silanol-terminated SiO2 (α-cristobalite, (101) face) with 4.9 single ≡Si–OH sites per nm², Ni atom (in a molecule with no bond to the surface; bonded to 4 O) of intact adsorbed Ni(acac)2, at a coverage of 0.61/nm²
functional: r2SCAN ΔSCF on r2SCAN+rVV10 geometries
remark: not checked against measurements; less sure for a transition metal in a compound
core-level Ni 2p3/2 binding-energy shift (relative to Ni bonded to 4 O in gaseous Ni(acac)2): 0.77 eV
initial-state part of the Ni 2p3/2 shift (relative to Ni bonded to 4 O in gaseous Ni(acac)2): 1.23 eV
final-state (screening) part of the Ni 2p3/2 shift (relative to Ni bonded to 4 O in gaseous Ni(acac)2): -0.46 eV